Relaxed structures from a DFT study of interstitial Li at the I2 stacking fault on (0001) in CdSe (P63mc)

They can include metastable forms, forms that only their symmetry keeps from distorting, and reference structures, such as a clean host or a free molecule. Many lattices were held, and may come from another functional. Learned potentials proposed many of the starting structures, and made any amorphous part.

A periodic cell with the fault and a point defect at one site (96 Cd, 1 Li and 96 Se atoms, charge +1), relaxed in r2SCAN:
193
Lattice="13.0401 -7.5287 0 0 15.0574 0 -2.1733 -1.2548 28.355" pbc="T T T"
Cd 13.036 -7.526 0.005
Cd 4.34 0.002 0.001
Cd 8.684 0.002 0
Cd 2.167 3.765 0.001
Cd 6.511 3.765 0.004
Cd 4.339 7.528 -0.001
Se 6.508 -3.756 2.663
Se 10.872 -3.76 2.661
Se -0.003 0.003 2.675
Se 4.34 0.006 2.673
Se 8.682 0.004 2.671
Se 2.171 3.762 2.673
Se 6.509 3.764 2.675
Se 10.851 3.768 2.658
Se -0.003 7.52 2.662
Se 4.34 7.525 2.67
Se 8.684 7.52 2.658
Se 2.176 11.301 2.661
Cd 10.852 -6.272 3.517
Cd 8.692 -2.514 3.518
Cd 6.51 1.258 3.549
Cd 10.868 1.256 3.516
Cd 4.339 5.018 3.55
Cd 8.68 5.017 3.548
Cd 2.164 8.791 3.518
Cd 6.518 8.79 3.517
Cd -0.01 12.54 3.517
Cd 4.341 -2.498 3.551
Cd 2.17 1.258 3.551
Cd 0.003 5.015 3.551
Se 10.845 -6.27 6.189
Se 4.346 -2.488 6.228
Se 8.702 -2.526 6.19
Se 2.171 1.255 6.233
Se 6.518 1.256 6.231
Se 10.885 1.257 6.188
Se 0.018 5.009 6.228
Se 4.345 5.018 6.231
Se 8.677 5.011 6.225
Se 2.162 8.8 6.19
Se 6.529 8.799 6.189
Se -0.008 12.529 6.189
Cd -0.025 -0.013 7.004
Cd 8.714 -0.011 7.007
Cd 4.345 7.553 7.008
Cd 6.522 -3.756 7.074
Cd 10.873 -3.768 7.076
Cd 4.346 0.012 7.118
Cd 2.183 3.758 7.119
Cd 6.512 3.761 7.113
Cd 10.861 3.759 7.075
Cd 0.007 7.527 7.074
Cd 8.684 7.527 7.076
Cd 2.172 11.302 7.076
Se 10.911 -3.788 9.747
Se 6.526 -3.72 9.745
Se -0.133 -0.08 9.688
Se 8.823 -0.075 9.69
Se 10.832 3.738 9.746
Se 0.044 7.505 9.745
Se 8.655 7.506 9.747
Se 4.349 7.672 9.691
Se 2.179 11.338 9.747
Se 4.35 0.087 9.817
Se 2.253 3.717 9.817
Se 6.454 3.723 9.811
Cd 1.964 1.129 10.545
Cd 10.803 -6.28 10.648
Cd 8.736 -2.563 10.646
Cd 4.353 -2.472 10.64
Cd 6.73 1.143 10.554
Cd 10.934 1.244 10.645
Cd 0.039 5 10.64
Cd 8.668 5.001 10.64
Cd 4.356 5.25 10.555
Cd 2.151 8.842 10.646
Cd 6.547 8.842 10.645
Cd -0.034 12.49 10.647
Li 4.321 2.49 11.52
Se 2.25 1.294 13.235
Se 6.463 1.29 13.242
Se 4.353 4.943 13.243
Se 10.885 -6.272 13.299
Se 4.354 -2.511 13.293
Se 8.694 -2.503 13.298
Se 10.864 1.256 13.298
Se 0.006 5.019 13.293
Se 8.7 5.018 13.294
Se 2.182 8.773 13.298
Se 6.523 8.774 13.298
Se 0.014 12.557 13.299
Cd 8.701 -5.02 14.187
Cd 10.872 -1.254 14.188
Cd 2.193 -1.235 14.163
Cd 6.516 -1.239 14.166
Cd 0.032 2.51 14.162
Cd 8.68 2.51 14.164
Cd 2.189 6.255 14.165
Cd 6.517 6.255 14.164
Cd 10.874 6.275 14.187
Cd 0.007 10.039 14.187
Cd 4.353 10.035 14.187
Cd 4.36 2.511 14.43
Se 8.697 -5.02 16.837
Se 10.876 -1.259 16.84
Se 2.173 -1.244 16.818
Se 6.53 -1.245 16.821
Se 0.012 2.499 16.818
Se 8.689 2.499 16.82
Se 2.19 6.273 16.821
Se 6.512 6.271 16.82
Se 10.865 6.27 16.839
Se 0.003 10.038 16.837
Se 4.351 10.044 16.839
Se 4.35 2.509 16.998
Cd 6.527 -3.757 17.72
Cd 10.877 -3.773 17.719
Cd -0.002 -0.005 17.736
Cd 8.705 -0.005 17.737
Cd 10.863 3.756 17.719
Cd 0.013 7.527 17.72
Cd 4.352 7.536 17.737
Cd 8.688 7.526 17.72
Cd 2.174 11.302 17.719
Cd 4.351 -0.058 17.77
Cd 2.128 3.793 17.769
Cd 6.573 3.792 17.771
Se 6.519 -3.763 20.378
Se 10.867 -3.77 20.377
Se -0.004 -0.004 20.389
Se 4.345 -0.012 20.415
Se 8.692 -0.004 20.391
Se 2.162 3.768 20.414
Se 6.528 3.768 20.417
Se 10.863 3.759 20.377
Se 0.001 7.527 20.377
Se 4.344 7.527 20.39
Se 8.687 7.526 20.378
Se 2.171 11.295 20.377
Cd 8.691 -5.021 21.265
Cd 2.162 -1.263 21.286
Cd 6.526 -1.264 21.288
Cd 10.87 -1.261 21.266
Cd -0.012 2.502 21.286
Cd 4.345 2.508 21.271
Cd 8.703 2.502 21.288
Cd 2.168 6.283 21.287
Cd 6.519 6.284 21.288
Cd 10.859 6.268 21.265
Cd -0.001 10.037 21.265
Cd 4.345 10.042 21.266
Se 8.688 -5.019 23.926
Se 2.166 -1.254 23.942
Se 6.516 -1.256 23.944
Se 10.864 -1.255 23.927
Se -0.006 2.507 23.942
Se 4.339 2.509 23.932
Se 8.692 2.507 23.944
Se 2.168 6.276 23.943
Se 6.515 6.278 23.944
Se 10.861 6.273 23.927
Se -0.006 10.039 23.926
Se 4.342 10.041 23.927
Cd 6.515 -3.768 24.815
Cd 10.858 -3.764 24.81
Cd -0.011 -0.003 24.818
Cd 4.34 0.001 24.816
Cd 8.693 -0.004 24.818
Cd 2.168 3.764 24.816
Cd 6.512 3.763 24.81
Cd 10.866 3.768 24.816
Cd -0.008 7.532 24.815
Cd 4.34 7.535 24.817
Cd 8.693 7.531 24.815
Cd 2.167 11.29 24.81
Se 6.514 -3.763 27.479
Se 10.863 -3.765 27.474
Se -0.006 0.001 27.482
Se 4.339 0.002 27.481
Se 8.687 -0.001 27.481
Se 2.167 3.765 27.481
Se 6.508 3.763 27.474
Se 10.86 3.768 27.48
Se -0.007 7.531 27.479
Se 4.338 7.532 27.481
Se 8.689 7.528 27.479
Se 2.167 11.298 27.474
Cd 4.337 -5.015 28.35
Cd 8.69 -5.017 28.348
Cd 10.861 -1.258 28.349
Cd 8.684 2.512 28.344
Cd 6.513 6.272 28.344
Cd -0.004 10.042 28.348

A periodic cell with the fault and a point defect at one site (96 Cd, 1 Li and 96 Se atoms, charge +1), relaxed in r2SCAN:
193
Lattice="13.0401 -7.5287 0 0 15.0574 0 -2.1733 -1.2548 28.355" pbc="T T T"
Cd 13.032 -7.526 0.015
Cd 6.519 -3.766 0.008
Cd 10.857 -3.761 0.009
Cd 4.341 0 0.016
Cd 8.691 0.002 0.017
Cd 13.032 0.008 0.009
Cd 2.165 3.769 0.017
Cd 6.518 3.77 0.017
Cd 10.867 3.767 0.009
Cd 4.341 7.536 0.016
Cd 8.69 7.536 0.009
Cd 2.165 11.292 0.008
Se 6.511 -3.762 2.666
Se 10.855 -3.76 2.666
Se -0.011 0.005 2.67
Se 4.335 0.004 2.672
Se 8.684 0.004 2.672
Se 2.162 3.769 2.672
Se 6.51 3.77 2.673
Se 10.858 3.769 2.666
Se -0.011 7.535 2.667
Se 4.335 7.535 2.672
Se 8.683 7.534 2.667
Se 2.162 11.297 2.666
Cd 10.855 -6.268 3.55
Cd 4.337 -2.508 3.546
Cd -0.013 5.026 3.547
Cd 8.686 5.025 3.549
Cd -0.01 12.552 3.549
Cd 8.682 -2.506 3.552
Cd 2.162 1.26 3.552
Cd 6.509 1.259 3.551
Cd 10.857 1.261 3.552
Cd 4.335 5.025 3.551
Cd 2.161 8.789 3.552
Cd 6.51 8.788 3.552
Se 10.856 -6.271 6.211
Se 4.336 -2.506 6.209
Se 8.681 -2.507 6.214
Se 2.162 1.258 6.214
Se 6.508 1.257 6.212
Se 10.855 1.258 6.213
Se -0.011 5.023 6.21
Se 4.334 5.022 6.212
Se 8.683 5.023 6.212
Se 2.161 8.786 6.214
Se 6.509 8.786 6.214
Se -0.012 12.552 6.211
Cd 6.507 -3.762 7.089
Cd 10.857 -3.761 7.084
Cd -0.012 0.003 7.089
Cd 4.335 0.002 7.089
Cd 8.681 0.003 7.088
Cd 2.161 3.767 7.088
Cd 6.508 3.767 7.083
Cd 10.856 3.768 7.089
Cd -0.013 7.531 7.089
Cd 4.335 7.531 7.088
Cd 8.683 7.532 7.089
Cd 2.162 11.298 7.083
Se 2.166 11.296 9.75
Se 6.508 -3.763 9.756
Se 10.86 -3.764 9.75
Se -0.007 0.001 9.757
Se 4.337 0.001 9.757
Se 8.682 0.003 9.756
Se 2.165 3.764 9.756
Se 6.511 3.764 9.75
Se 10.863 3.766 9.756
Se -0.009 7.525 9.756
Se 4.339 7.525 9.756
Se 8.689 7.532 9.756
Cd 10.862 -6.27 10.624
Cd 4.335 -2.508 10.624
Cd 8.686 -2.51 10.611
Cd 2.165 1.255 10.624
Cd 6.508 1.258 10.623
Cd 10.858 1.255 10.617
Cd -0.009 5.015 10.624
Cd 4.339 5.015 10.623
Cd 8.684 5.019 10.611
Cd 2.165 8.786 10.61
Cd 6.512 8.783 10.617
Cd -0.003 12.549 10.624
Se 10.869 -6.268 13.297
Se 4.334 -2.506 13.297
Se 8.698 -2.516 13.28
Se 2.168 1.255 13.298
Se 6.508 1.26 13.296
Se 10.861 1.255 13.288
Se -0.006 5.012 13.297
Se 4.342 5.011 13.296
Se 8.678 5.014 13.281
Se 2.168 8.796 13.279
Se 6.514 8.783 13.288
Se 0.003 12.551 13.296
Cd 6.524 -1.259 14.12
Cd 2.168 6.285 14.12
Cd 10.854 6.27 14.119
Cd 8.686 -5.023 14.155
Cd 10.862 -1.253 14.155
Cd 2.169 -1.248 14.176
Cd 0.001 2.507 14.178
Cd 4.335 2.506 14.175
Cd 8.69 2.508 14.155
Cd 6.513 6.276 14.155
Cd -0.009 10.038 14.155
Cd 4.344 10.038 14.155
Se 8.708 -5.024 16.826
Se 6.587 -1.291 16.799
Se 10.879 -1.262 16.825
Se 8.677 2.505 16.826
Se 10.8 6.239 16.799
Se 6.504 6.265 16.826
Se 2.173 6.357 16.799
Se 0.001 10.058 16.826
Se 4.344 10.058 16.826
Se 2.172 -1.216 16.865
Se 0.03 2.497 16.867
Se 4.314 2.494 16.865
Cd -0.11 -0.058 17.642
Cd 4.455 -0.061 17.638
Cd 2.174 3.897 17.641
Cd 6.532 -3.791 17.713
Cd 10.877 -3.768 17.706
Cd 8.725 0.007 17.713
Cd 10.853 3.739 17.712
Cd 6.507 3.759 17.706
Cd 8.66 7.534 17.712
Cd -0.021 7.558 17.714
Cd 4.366 7.558 17.713
Cd 2.173 11.31 17.706
Li 2.178 1.263 19.42
Se 6.492 -3.753 20.376
Se 10.834 -3.743 20.372
Se 0.061 0.039 20.353
Se 4.288 0.038 20.352
Se 8.672 0.023 20.375
Se 2.175 3.701 20.354
Se 6.552 3.786 20.373
Se 10.894 3.777 20.375
Se -0.007 7.504 20.376
Se 4.353 7.504 20.376
Se 8.713 7.551 20.375
Se 2.173 11.258 20.372
Cd 8.667 -5 21.277
Cd 2.175 -1.352 21.338
Cd 6.522 -1.252 21.265
Cd 10.838 -1.239 21.278
Cd 8.72 2.531 21.278
Cd -0.085 2.565 21.337
Cd 4.434 2.562 21.341
Cd 2.173 6.281 21.267
Cd 6.548 6.29 21.278
Cd 10.866 6.278 21.265
Cd 0.001 10.011 21.278
Cd 4.344 10.011 21.278
Se 8.687 -5.011 23.929
Se 10.858 -1.25 23.929
Se 6.509 -1.245 23.914
Se 8.697 2.517 23.93
Se 2.17 6.267 23.915
Se 6.524 6.278 23.93
Se 10.873 6.285 23.914
Se -0.001 10.036 23.93
Se 4.344 10.035 23.93
Se 2.172 -1.259 23.963
Se -0.007 2.516 23.963
Se 4.35 2.516 23.965
Cd 6.512 -3.758 24.818
Cd 10.847 -3.751 24.836
Cd -0.009 0 24.839
Cd 4.351 -0.002 24.842
Cd 8.686 0.007 24.818
Cd 2.171 3.776 24.841
Cd 6.537 3.777 24.837
Cd 10.871 3.772 24.818
Cd -0.005 7.526 24.818
Cd 4.345 7.525 24.818
Cd 8.695 7.537 24.819
Cd 2.171 11.275 24.836
Se 6.513 -3.758 27.472
Se 10.859 -3.759 27.486
Se -0.005 0.004 27.487
Se 4.342 0.003 27.489
Se 8.685 0.003 27.472
Se 2.168 3.768 27.489
Se 6.518 3.769 27.486
Se 10.863 3.771 27.473
Se -0.005 7.528 27.472
Se 4.34 7.528 27.472
Se 8.691 7.533 27.473
Se 2.169 11.293 27.486

A periodic cell with the fault and a point defect at one site (96 Cd, 1 Li and 96 Se atoms, charge +1), relaxed in r2SCAN:
193
Lattice="13.0401 -7.5287 0 0 15.0574 0 -2.1733 -1.2548 28.355" pbc="T T T"
Cd 0.002 0.001 0.002
Cd 4.346 0.001 0.01
Cd 8.688 0.001 0.003
Cd 2.174 3.763 0.01
Cd 6.517 3.762 0.008
Cd 4.345 7.524 0.002
Se 6.524 -3.772 2.656
Se 10.858 -3.768 2.657
Se 0.007 0.004 2.676
Se 4.347 0.001 2.687
Se 8.684 0.003 2.676
Se 2.175 3.763 2.687
Se 6.518 3.762 2.685
Se 10.874 3.762 2.656
Se -0.004 7.535 2.656
Se 4.345 7.519 2.676
Se 8.695 7.535 2.656
Se 2.167 11.286 2.656
Cd 10.867 -6.274 3.53
Cd 4.346 -2.524 3.499
Cd 8.69 -2.511 3.53
Cd 10.864 1.256 3.53
Cd -0.013 5.025 3.5
Cd 8.704 5.025 3.499
Cd 2.171 8.781 3.53
Cd 6.52 8.78 3.53
Cd 0.002 12.547 3.53
Cd 2.174 1.255 3.558
Cd 6.519 1.255 3.558
Cd 4.347 5.017 3.557
Se 10.882 -6.267 6.203
Se 4.348 -2.586 6.18
Se 8.68 -2.501 6.203
Se 2.202 1.27 6.247
Se 6.492 1.271 6.248
Se 10.852 1.263 6.203
Se 4.348 4.987 6.246
Se -0.064 5.056 6.18
Se 8.759 5.057 6.18
Se 2.175 8.766 6.203
Se 6.52 8.766 6.203
Se 0.015 12.555 6.202
Cd 4.347 -0.123 7.019
Cd 2.069 3.824 7.019
Cd 6.626 3.825 7.018
Cd 6.54 -3.79 7.088
Cd 10.836 -3.768 7.089
Cd 0.009 0.004 7.082
Cd 8.685 0.005 7.082
Cd 10.898 3.761 7.089
Cd 4.348 7.518 7.082
Cd -0.013 7.557 7.088
Cd 8.707 7.557 7.089
Cd 2.156 11.266 7.088
Li 4.357 2.511 8.834
Se -0.035 -0.021 9.75
Se 8.731 -0.018 9.75
Se 4.348 0.067 9.734
Se 2.235 3.731 9.733
Se 6.466 3.733 9.733
Se 4.35 7.571 9.75
Se 10.89 -3.782 9.753
Se 6.529 -3.736 9.752
Se 10.848 3.746 9.753
Se 0.029 7.521 9.752
Se 8.669 7.521 9.753
Se 2.17 11.321 9.751
Cd 4.35 -2.514 10.643
Cd 0 5.022 10.642
Cd 8.7 5.023 10.645
Cd 10.841 -6.288 10.654
Cd 8.723 -2.524 10.653
Cd 2.083 1.203 10.712
Cd 6.611 1.204 10.713
Cd 10.896 1.24 10.653
Cd 4.349 5.124 10.713
Cd 2.175 8.815 10.652
Cd 6.523 8.816 10.654
Cd -0.024 12.531 10.653
Se 10.86 -6.279 13.305
Se 4.348 -2.487 13.29
Se 8.704 -2.513 13.304
Se 10.877 1.25 13.304
Se 2.169 1.253 13.336
Se 6.527 1.252 13.337
Se 0.02 5.01 13.29
Se 4.348 5.027 13.337
Se 8.676 5.01 13.292
Se 2.176 8.795 13.304
Se 6.52 8.795 13.305
Se -0.008 12.545 13.304
Cd 8.695 -5.018 14.206
Cd 2.162 -1.269 14.207
Cd 6.533 -1.27 14.208
Cd 10.882 -1.262 14.187
Cd -0.018 2.508 14.207
Cd 4.348 2.511 14.206
Cd 8.715 2.508 14.207
Cd 2.167 6.294 14.208
Cd 6.529 6.294 14.208
Cd 10.855 6.267 14.188
Cd 0.002 10.039 14.205
Cd 4.348 10.056 14.187
Se 10.87 -1.257 16.841
Se 10.86 6.271 16.842
Se 4.345 10.044 16.841
Se 8.691 -5.02 16.857
Se 2.17 -1.257 16.855
Se 6.519 -1.258 16.856
Se -0.006 2.51 16.855
Se 4.344 2.509 16.855
Se 8.694 2.51 16.855
Se 2.168 6.276 16.856
Se 6.519 6.276 16.856
Se -0.003 10.038 16.856
Cd 6.517 -3.768 17.746
Cd 10.862 -3.76 17.745
Cd -0.008 -0.002 17.737
Cd 4.344 -0.002 17.741
Cd 8.698 -0.003 17.737
Cd 2.169 3.765 17.741
Cd 6.519 3.765 17.74
Cd 10.867 3.768 17.745
Cd -0.006 7.53 17.746
Cd 4.344 7.536 17.737
Cd 8.695 7.529 17.745
Cd 2.173 11.29 17.744
Se 6.516 -3.766 20.401
Se 10.864 -3.765 20.401
Se -0.004 -0.001 20.395
Se 4.342 -0.001 20.398
Se 8.692 -0.002 20.395
Se 2.169 3.762 20.397
Se 6.516 3.763 20.397
Se 10.863 3.764 20.401
Se -0.005 7.528 20.402
Se 4.343 7.529 20.395
Se 8.691 7.528 20.401
Se 2.17 11.292 20.4
Cd 8.69 -5.02 21.282
Cd 2.169 -1.255 21.28
Cd 6.517 -1.254 21.277
Cd 10.862 -1.256 21.284
Cd -0.003 2.507 21.28
Cd 4.343 2.508 21.279
Cd 8.689 2.508 21.278
Cd 2.171 6.272 21.276
Cd 6.515 6.273 21.278
Cd 10.865 6.274 21.282
Cd -0.003 10.038 21.281
Cd 4.342 10.037 21.283
Se 8.693 -5.019 23.943
Se 2.171 -1.253 23.942
Se 6.516 -1.253 23.939
Se 10.864 -1.256 23.945
Se -0.001 2.508 23.943
Se 4.344 2.508 23.942
Se 8.691 2.51 23.94
Se 2.172 6.269 23.938
Se 6.518 6.273 23.94
Se 10.868 6.275 23.943
Se 0 10.038 23.943
Se 4.344 10.038 23.944
Cd 6.518 -3.762 24.813
Cd 10.867 -3.767 24.819
Cd 0 0 24.823
Cd 4.344 0 24.82
Cd 8.689 0 24.812
Cd 2.172 3.762 24.82
Cd 6.516 3.763 24.816
Cd 10.865 3.765 24.812
Cd 0.001 7.526 24.812
Cd 4.343 7.526 24.811
Cd 8.692 7.528 24.812
Cd 2.171 11.296 24.818
Se 6.517 -3.761 27.479
Se 10.869 -3.768 27.487
Se 0.001 0.001 27.491
Se 4.342 0 27.489
Se 8.687 -0.003 27.479
Se 2.172 3.76 27.488
Se 6.515 3.761 27.484
Se 10.865 3.768 27.479
Se 0.002 7.524 27.479
Se 4.341 7.524 27.478
Se 8.696 7.526 27.479
Se 2.171 11.297 27.486
Cd 8.688 -5.021 28.341
Cd 10.864 -1.254 28.34
Cd 8.694 2.508 28.341
Cd 6.519 6.275 28.34
Cd -0.004 10.035 28.34
Cd 4.346 10.034 28.34

A periodic cell with the fault and a point defect at one site (96 Cd, 1 Li and 96 Se atoms, charge +1), relaxed in r2SCAN:
193
Lattice="13.0401 -7.5287 0 0 15.0574 0 -2.1733 -1.2548 28.355" pbc="T T T"
Cd 10.869 -3.77 0.007
Cd 0.002 -0.002 0.014
Cd 4.346 -0.002 0.007
Cd 8.695 -0.002 -0.003
Cd 2.174 3.76 0.008
Cd 10.87 3.763 0.008
Cd 0 7.527 -0.003
Cd 4.348 7.527 -0.003
Cd 8.697 7.528 0.008
Cd 2.172 11.293 0.008
Cd 6.521 11.29 -0.003
Se 6.52 -3.769 2.663
Se 10.865 -3.774 2.675
Se 0 -0.004 2.684
Se 4.342 -0.002 2.675
Se 8.693 -0.003 2.663
Se 2.173 3.755 2.676
Se 6.519 3.761 2.663
Se 10.872 3.762 2.676
Se -0.001 7.526 2.663
Se 4.346 7.526 2.663
Se 8.698 7.526 2.676
Se 2.168 11.292 2.676
Cd 4.349 -2.515 3.532
Cd 8.691 -2.512 3.532
Cd 10.866 1.248 3.533
Cd 6.521 1.252 3.532
Cd -0.001 5.018 3.531
Cd 4.347 5.017 3.531
Cd 8.691 5.013 3.532
Cd 2.173 8.778 3.532
Cd 6.519 8.78 3.533
Cd 10.869 -6.28 3.557
Cd 2.171 1.249 3.556
Cd 0 12.546 3.558
Se 10.867 -6.277 6.237
Se 4.352 -2.516 6.203
Se 8.689 -2.51 6.203
Se 10.867 1.246 6.204
Se 2.173 1.251 6.236
Se 6.524 1.253 6.202
Se 0.001 5.021 6.202
Se 4.352 5.017 6.202
Se 8.69 5.012 6.205
Se 2.174 8.775 6.203
Se 6.516 8.782 6.204
Se 0 12.546 6.238
Cd 6.524 -3.769 7.078
Cd 10.866 -3.751 7.064
Cd 0 -0.002 7.077
Cd 4.361 -0.009 7.066
Cd 8.694 -0.003 7.077
Cd 2.176 3.776 7.065
Cd 6.518 3.759 7.078
Cd 10.855 3.751 7.068
Cd 0.001 7.529 7.077
Cd 4.347 7.525 7.077
Cd 8.679 7.519 7.067
Cd 2.186 11.281 7.066
Se 6.525 -3.765 9.75
Se 10.866 -3.731 9.74
Se 4.377 -0.012 9.742
Se 8.695 0.001 9.749
Se 10.845 3.748 9.744
Se 2.179 3.797 9.741
Se 6.519 3.764 9.749
Se 0.002 7.533 9.749
Se 4.348 7.53 9.749
Se 8.667 7.516 9.743
Se 2.2 11.278 9.741
Se 0.002 0.003 9.824
Cd 10.785 -6.223 10.564
Cd 4.358 -2.514 10.63
Cd 8.682 -2.499 10.63
Cd 10.867 1.24 10.629
Cd 2.261 1.305 10.565
Cd 6.537 1.263 10.629
Cd 0.002 5.031 10.629
Cd 4.362 5.031 10.629
Cd 8.686 5.014 10.629
Cd 2.176 8.769 10.63
Cd 6.506 8.791 10.63
Cd 0.003 12.456 10.566
Li 0 0.012 12.424
Se 10.917 -6.296 13.28
Se 4.382 -2.527 13.292
Se 8.718 -2.514 13.294
Se 2.125 1.231 13.281
Se 6.501 1.241 13.293
Se 10.863 1.286 13.293
Se 4.322 5.014 13.293
Se 8.659 5.002 13.292
Se 0 5.066 13.291
Se 2.178 8.815 13.294
Se 6.54 8.768 13.294
Se 0 12.613 13.28
Cd 8.684 -5.01 14.193
Cd 6.547 -1.264 14.196
Cd 10.864 -1.22 14.196
Cd 4.357 2.519 14.194
Cd 8.669 2.496 14.195
Cd 2.177 6.309 14.196
Cd 6.494 6.263 14.196
Cd 0 10.036 14.192
Cd 4.372 10.024 14.196
Cd 2.263 -1.3 14.255
Cd 0.001 2.62 14.256
Cd 10.777 6.23 14.254
Se 8.71 -5.027 16.839
Se 6.529 -1.259 16.847
Se 10.868 -1.242 16.847
Se 4.329 2.502 16.839
Se 8.684 2.509 16.847
Se 2.172 6.286 16.847
Se 6.512 6.269 16.847
Se 4.357 10.036 16.847
Se 0 10.061 16.839
Se 2.181 -1.256 16.879
Se 0 2.521 16.88
Se 10.861 6.274 16.879
Cd 6.534 -3.77 17.737
Cd 8.694 0.003 17.749
Cd 6.507 3.759 17.736
Cd 0 7.546 17.736
Cd 4.348 7.53 17.749
Cd 10.859 -3.743 17.755
Cd 0.002 0.003 17.75
Cd 4.368 -0.001 17.756
Cd 2.181 3.786 17.756
Cd 10.855 3.752 17.753
Cd 8.674 7.527 17.755
Cd 2.187 11.279 17.754
Se 6.518 -3.769 20.392
Se 10.859 -3.764 20.405
Se -0.005 -0.002 20.401
Se 4.345 -0.002 20.405
Se 8.688 -0.002 20.401
Se 2.17 3.765 20.406
Se 6.512 3.76 20.391
Se 10.861 3.76 20.403
Se -0.006 7.53 20.391
Se 4.341 7.526 20.401
Se 8.685 7.527 20.404
Se 2.17 11.287 20.403
Cd 8.686 -5.021 21.291
Cd 2.169 -1.259 21.285
Cd 6.518 -1.263 21.286
Cd 10.863 -1.253 21.287
Cd -0.006 2.508 21.286
Cd 4.343 2.508 21.292
Cd 8.683 2.507 21.286
Cd 2.165 6.277 21.286
Cd 6.512 6.266 21.286
Cd 10.86 6.27 21.285
Cd -0.006 10.034 21.29
Cd 4.347 10.035 21.287
Se 8.693 -5.023 23.946
Se 2.171 -1.257 23.942
Se 6.52 -1.258 23.943
Se 10.867 -1.257 23.944
Se -0.001 2.506 23.943
Se 4.346 2.508 23.947
Se 8.692 2.509 23.943
Se 2.171 6.273 23.943
Se 6.52 6.27 23.943
Se 10.867 6.272 23.942
Se -0.002 10.038 23.946
Se 4.346 10.036 23.944
Cd 6.52 -3.767 24.825
Cd 10.866 -3.767 24.824
Cd -0.001 -0.003 24.825
Cd 4.345 -0.004 24.821
Cd 8.693 -0.001 24.821
Cd 2.171 3.763 24.822
Cd 6.52 3.762 24.827
Cd 10.864 3.764 24.825
Cd -0.001 7.528 24.824
Cd 4.347 7.525 24.822
Cd 8.693 7.524 24.825
Cd 2.173 11.291 24.824
Se 6.524 -3.768 27.485
Se 10.868 -3.768 27.486
Se -0.001 -0.004 27.487
Se 4.346 -0.004 27.483
Se 8.694 0.001 27.482
Se 2.172 3.761 27.484
Se 6.523 3.763 27.488
Se 10.868 3.765 27.487
Se 0.001 7.53 27.485
Se 4.351 7.524 27.483
Se 8.697 7.524 27.487
Se 2.173 11.291 27.487
Cd 4.347 2.507 28.352
